{"compound": "orthorhombic iridium monosilicide", "method": "DFT-HSE06", "remark": "doubtful: the average over energy may be far from the value at the Fermi level itself, and can even change the other way", "near-Fermi-level density of states (DOS, window half-width ≈ 0.2 eV) [states/eV per atom]": 0.240}
{"compound": "ordered In2S0.5Se1.5Te", "space_group": "#160", "method": "MS-PBEl", "near-Fermi-level density of states (DOS, window half-width ≈ 0.2 eV) [states/eV per atom]": 0.196}
{"compound": "Ba2C", "space_group": "#129", "method": "vdW-DF2", "near-Fermi-level density of states (DOS, window half-width ≈ 0.2 eV) [states/eV per atom]": 1.544}
{"compound": "SiGe4C", "space_group": "P3m1", "system": "at 4.5 GPa", "method": "DFT-r2SCAN", "near-Fermi-level density of states (DOS, window half-width ≈ 0.2 eV) [states/eV per atom]": 0.070}
{"compound": "Co2Sn3Pb", "space_group": "#42", "system": "at 8 GPa", "method": "rev-vdW-DF2", "near-Fermi-level density of states (DOS, window half-width ≈ 0.2 eV) [states/eV per atom]": 0.499}
{"compound": "ruthenium monoboride (RuB)", "space_group": "#187", "system": "-2% biaxial strain in the (10-10) plane", "method": "DFT-HSE06", "near-Fermi-level density of states (DOS, window half-width ≈ 0.2 eV) [states/eV per atom]": 0.203, "average Fermi velocity [10⁵ m/s]": 8.885, "strain energy Es [meV per atom]": 19.50, "average in-plane normal stress (+ tensile, − compressive) [GPa]": -16.37}
{"compound": "Cd4Al", "space_group": "Immm", "system": "on the lattice of Mg4Al", "method": "WC", "near-Fermi-level density of states (DOS, window half-width ≈ 0.2 eV) [states/eV per atom]": 0.354}
{"compound": "ScTiAl4", "space_group": "#216", "system": "on the lattice of ScHfAl4", "method": "DFT-PBEsol", "near-Fermi-level density of states (DOS, window half-width ≈ 0.2 eV) [states/eV per atom]": 0.509}
{"compound": "IrAgCu2", "space_group": "P4/mmm", "system": "at 5 GPa", "method": "r2SCAN+SOC", "near-Fermi-level density of states (DOS, window half-width ≈ 0.2 eV) [states/eV per atom]": 0.745, "average Fermi velocity [10⁵ m/s]": 3.722}
{"compound": "Ti6Ga2C", "space_group": "#123", "method": "LAK", "near-Fermi-level density of states (DOS, window half-width ≈ 0.2 eV) [states/eV per atom]": 0.925}
{"compound": "ZrTiZn", "space_group": "#107", "method": "HISS+SOC", "near-Fermi-level density of states (DOS, window half-width ≈ 0.2 eV) [states/eV per atom]": 0.568, "average Fermi velocity [10⁵ m/s]": 4.230}
{"compound": "NbPtAl2", "space_group": "#123", "system": "-0.75% uniaxial strain along [001]", "method": "HISS", "near-Fermi-level density of states (DOS, window half-width ≈ 0.2 eV) [states/eV per atom]": 0.351, "average Fermi velocity [10⁵ m/s]": 5.550}
{"compound": "NiAgIn4", "space_group": "#123", "method": "AM05", "near-Fermi-level density of states (DOS, window half-width ≈ 0.2 eV) [states/eV per atom]": 0.378}
{"compound": "CaScZnGa", "space_group": "#216", "method": "DFT-PBEsol", "near-Fermi-level density of states (DOS, window half-width ≈ 0.2 eV) [states/eV per atom]": 0.531, "average Fermi velocity [10⁵ m/s]": 4.245, "G_VRH [GPa]": 37.89, "E_Hill [GPa]": 93.75, "elastic constant C11 [GPa]": 89.80, "elastic constant C12 [GPa]": 44.26}
{"compound": "VAu", "space_group": "#129", "system": "at 16 GPa", "method": "rSCAN", "near-Fermi-level density of states (DOS, window half-width ≈ 0.2 eV) [states/eV per atom]": 0.533, "average Fermi velocity [10⁵ m/s]": 4.031, "spin polarisation near the Fermi level [%]": 28.57, "max. atomic spin moment ms [μB]": 0.809}
{"compound": "Ba4PtPd", "space_group": "#12", "method": "DFT-r2SCAN", "near-Fermi-level density of states (DOS, window half-width ≈ 0.2 eV) [states/eV per atom]": 0.491}
{"compound": "Sc4AsP2Te", "space_group": "#65", "method": "DFT-r2SCAN", "near-Fermi-level density of states (DOS, window half-width ≈ 0.2 eV) [states/eV per atom]": 0.256, "G_VRH [GPa]": 61.62, "E_Hill [GPa]": 150.8, "Poisson's ratio (Hill)": 0.223, "longitudinal wave velocity of the polycrystalline aggregate [km/s]": 6.248, "polycrystalline transverse sound velocity [km/s]": 3.729}
{"compound": "ZrVSe4", "space_group": "C2/m", "method": "r2SCAN-L", "near-Fermi-level density of states (DOS, window half-width ≈ 0.2 eV) [states/eV per atom]": 0.429, "spin polarisation near the Fermi level [%]": 71.64, "max. atomic spin moment ms [μB]": 1.340}
{"compound": "WMoPtNi", "space_group": "#47", "method": "DFT-PBEsol", "near-Fermi-level density of states (DOS, window half-width ≈ 0.2 eV) [states/eV per atom]": 0.889, "average Fermi velocity [10⁵ m/s]": 3.427, "G_VRH [GPa]": 131.4, "E_Hill [GPa]": 342.8, "direction-averaged Drude plasma frequency [eV]": 5.763, "ρ0λ averaged over transport directions [10⁻¹⁶ Ω m²]": 7.780}
{"compound": "VTa", "space_group": "#65", "method": "r2SCAN+D3(BJ)-ATM", "near-Fermi-level density of states (DOS, window half-width ≈ 0.2 eV) [states/eV per atom]": 1.606, "average Fermi velocity [10⁵ m/s]": 4.093, "direction-averaged Drude plasma frequency [eV]": 7.764, "ρ0λ averaged over transport directions [10⁻¹⁶ Ω m²]": 4.066}
{"compound": "ordered TiIn0.5Ga0.5", "space_group": "#123", "method": "WC", "near-Fermi-level density of states (DOS, window half-width ≈ 0.2 eV) [states/eV per atom]": 0.765, "average Fermi velocity [10⁵ m/s]": 3.226}
{"compound": "Zr4MgSn", "space_group": "#97", "system": "on the lattice of Zr4AlSn", "method": "DFT-HSE06", "near-Fermi-level density of states (DOS, window half-width ≈ 0.2 eV) [states/eV per atom]": 0.699}
{"compound": "Zr2TiCu", "space_group": "#123", "system": "+3% biaxial strain in the (100) plane, other dimensions held", "method": "AM05", "near-Fermi-level density of states (DOS, window half-width ≈ 0.2 eV) [states/eV per atom]": 0.899, "average Fermi velocity [10⁵ m/s]": 2.638}
{"compound": "WTiSiGe3", "space_group": "C2", "method": "SCAN", "near-Fermi-level density of states (DOS, window half-width ≈ 0.2 eV) [states/eV per atom]": 0.355}
{"compound": "Nb2TaMo", "space_group": "#12", "method": "DFT-PBEsol", "near-Fermi-level density of states (DOS, window half-width ≈ 0.2 eV) [states/eV per atom]": 1.111, "average Fermi velocity [10⁵ m/s]": 5.433, "G_VRH [GPa]": 46.28, "E_Hill [GPa]": 129.4, "direction-averaged Drude plasma frequency [eV]": 8.274, "ρ0λ averaged over transport directions [10⁻¹⁶ Ω m²]": 5.107}
{"compound": "Ba2AuCu", "space_group": "#160", "system": "-2.4% uniaxial strain along [1-100]", "method": "DFT-r2SCAN", "near-Fermi-level density of states (DOS, window half-width ≈ 0.2 eV) [states/eV per atom]": 0.659, "average Fermi velocity [10⁵ m/s]": 3.532, "strain energy Es [meV per atom]": 2.606, "longitudinal stress in uniaxial tension (+) or compression (−) [GPa]": -0.854}
{"compound": "ZrTiSi", "space_group": "#139", "system": "+1.2% biaxial strain in the (001) plane", "method": "DFT-HSE06", "near-Fermi-level density of states (DOS, window half-width ≈ 0.2 eV) [states/eV per atom]": 0.752, "strain energy Es [meV per atom]": 4.058, "average in-plane normal stress (+ tensile, − compressive) [GPa]": 3.092}
{"compound": "ZrNbAl4", "space_group": "#216", "method": "DFT-PBEsol", "near-Fermi-level density of states (DOS, window half-width ≈ 0.2 eV) [states/eV per atom]": 0.394, "G_VRH [GPa]": 96.02, "E_Hill [GPa]": 232.3, "elastic constant C11 [GPa]": 269.8, "elastic constant C12 [GPa]": 64.99, "elastic constant C44 [GPa]": 91.98}
{"compound": "Hf3ZrCN3", "space_group": "I4mm", "method": "MS1", "near-Fermi-level density of states (DOS, window half-width ≈ 0.2 eV) [states/eV per atom]": 0.253}
{"compound": "Ru2CoAl4", "space_group": "#166", "system": "+2% uniaxial strain along [11-20], other dimensions held", "method": "DFT-r2SCAN", "near-Fermi-level density of states (DOS, window half-width ≈ 0.2 eV) [states/eV per atom]": 0.504, "strain energy Es [meV per atom]": 4.840, "longitudinal stress in uniaxial tension (+) or compression (−) [GPa]": 5.369}
{"compound": "Pd2In3", "space_group": "#164", "method": "optB86b-vdW", "near-Fermi-level density of states (DOS, window half-width ≈ 0.2 eV) [states/eV per atom]": 0.311}
{"compound": "Hf3TaC4", "space_group": "#139", "method": "r2SCAN+SOC", "near-Fermi-level density of states (DOS, window half-width ≈ 0.2 eV) [states/eV per atom]": 0.179}